Simulation summary

crystal & space group & case & theory & remark & result \\
\hline
tetragonal TiTaN$_{2}$ & I4$_{1}$/amd & rhenium interstitial (Re$_{\mathrm{i}}$), atomically ordered alloy & r²SCAN & - & Re Bader charge 0.00 e; local magnetic moment on Re 0 μB; relaxation volume 24.7 Å3; shortest Re-N interatomic distance 2.01 Å; shortest Re-Ti interatomic distance 2.24 Å; shortest Re-Ta interatomic distance 2.54 Å \\
Re on W's site in amorphous W2C & - & mean over sites & r²SCAN & a learned potential made the glass & net Bader charge of Re 0.26 e; Bader region volume of the Re atom 15.4 Å3; magnetic moment of Re 0 μB; d$_{min}$(Re–X), X = any neighbouring atom 2.12 Å \\